First-principles data

Within rev-vdW-DF2, an ordered monolayer of the thiol C6H5F9S (R-SH → RS* + ½ H2, R = 1H,1H,2H,2H-perfluorohexyl) on bare Ag(111) surface (3.47 molecules/nm², 1 per cell) (remark: not checked against measurements; without the metal adatoms that real thiolates bind) is found to have a reaction energy per molecule (from the uncoated surface and the gas, negative if favourable) of -1.12 eV and a reaction energy per area (from the uncoated surface and the gas, negative if favourable) of -3.9 eV/nm².
Within optB88-vdW on rev-vdW-DF2 geometries, an ordered monolayer of the aminosilane C14H16F17NSi (O-H* + R-SiMe2(NMe2) → O-SiMe2R* + HNMe2, R = 1H,1H,2H,2H-perfluorodecyl) on α-Al₂O₃(0001) hydroxylated to 15.3 bridge-bonded OH per nm² (2.04 molecules/nm², 2 per cell) (remark: not checked against measurements) is found to have a reaction energy per molecule (from the uncoated surface and the gas, negative if favourable) of -1.51 eV.
Within BEEF-vdW on rev-vdW-DF2 geometries, an ordered monolayer of the aminosilane C10H17NSi (O-H* + R-SiMe2(NMe2) → O-SiMe2R* + HNMe2, R = phenyl) on α-quartz SiO2(0001) with 9.7 geminal silanols per nm² (1.95 molecules per nm², 2 per cell) (remark: not checked against measurements) is found to have a reaction energy per molecule (from the uncoated surface and the gas, negative if favourable) of -0.81 eV.
Within optB88-vdW on rev-vdW-DF2 geometries, an ordered monolayer of the phosphonic acid C12H11O3P (R-PO(OH)2 → RPO3H* + ½ H2, R = biphenyl-4-yl) on bare TiN(100) surface (4.48 molecules/nm², 2 per cell) (remark: not checked against measurements) is found to have a reaction energy per molecule (from the uncoated surface and the gas, negative if favourable) of -4.05 eV.
An ordered monolayer of the phosphonic acid C18H39O3P (R-PO(OH)2 → RPO3H* + ½ H2, R = octadecyl) on bare Au(111) surface (3.43 molecules/nm², 1 per cell) was studied in BEEF-vdW on rev-vdW-DF2 geometries (remark: not checked against measurements; without the herringbone reconstruction), where its reaction energy per molecule (from the uncoated surface and the gas, negative if favourable) equals -1.24 eV and its work function of the uncoated surface equals 5.34 eV.
An ordered monolayer of the phosphonic acid C18H39O3P (R-PO(OH)2 → RPO3H* + H*, R = octadecyl, H* on a surface anion) on bare Cu2O(111) (4.84 molecules per nm², 3 per cell) was studied in BEEF-vdW on rev-vdW-DF2 geometries (remark: not checked against measurements; a non-stoichiometric surface may be more stable; not every molecule is bonded to the surface; protons moved, so the layer isn't quite the equation's product; includes a rearrangement of the surface), where its reaction energy per molecule (from the uncoated surface and the gas, negative if favourable) equals -2.62 eV.
Within optB88-vdW on rev-vdW-DF2 geometries, an ordered monolayer of the phosphonic acid C11H25O3P (R-PO(OH)2 → RPO3H* + H*, R = undecyl, H* on a surface anion) on pristine (1̄11) facet of monoclinic-phase ZrO₂ (4.51 molecules/nm², 2 per cell) (remark: not checked against measurements; a proton has passed between the heads, so the equation gives their average form) is found to have a reaction energy per molecule (from the uncoated surface and the gas, negative if favourable) of -3.82 eV.
An ordered monolayer of the thiol C6H6S (R-SH → RS* + ½ H2, R = phenyl) on bare Mo(110) surface (4.09 molecules/nm², 2 per cell) was studied in optB88-vdW on rev-vdW-DF2 geometries (remark: not checked against measurements), where its reaction energy per molecule (from the uncoated surface and the gas, negative if favourable) equals -2.80 eV.
Within BEEF-vdW on rev-vdW-DF2 geometries, an ordered monolayer of the thiol C12H23F3S (R-SH → RS* + ½ H2, R = 12,12,12-trifluorododecyl) on bare W(110) (3.54 molecules per nm², 1 per cell) (remark: not checked against measurements) is found to have a reaction energy per molecule (from the uncoated surface and the gas, negative if favourable) of -2.99 eV and a work function of the uncoated surface of 5.06 eV.
An ordered monolayer of the carboxylic acid C13H26O2 (R-COOH → RCOO* + H*, R = dodecyl, H* on a surface anion) on pristine (001) facet of monoclinic-phase HfO₂ (2.53 molecules/nm², 2 per cell) was studied in rev-vdW-DF2 (remark: not checked against measurements; includes a rearrangement of the surface), where its reaction energy per molecule (from the uncoated surface and the gas, negative if favourable) equals -3.43 eV and its reaction energy per area (from the uncoated surface and the gas, negative if favourable) equals -8.7 eV/nm².
An ordered monolayer of the thiol C12H10S (R-SH → RS* + ½ H2, R = biphenyl-4-yl) on bare Ru(0001) surface (3.97 molecules/nm², 2 per cell) was studied in optB88-vdW on rev-vdW-DF2 geometries (remark: not checked against measurements), where its reaction energy per molecule (from the uncoated surface and the gas, negative if favourable) equals -2.95 eV.
An ordered monolayer of the thiol C12H26S (R-SH → RS* + H*, R = dodecyl, H* on a surface anion) on bare rutile SnO2(110) (4.66 molecules/nm², 2 per cell) was studied in optB88-vdW on rev-vdW-DF2 geometries (remark: not checked against measurements; sensitive to the slab's thickness; the slab's gap closes, so charge may pass between its sides), where its reaction energy per molecule (from the uncoated surface and the gas, negative if favourable) equals -2.60 eV.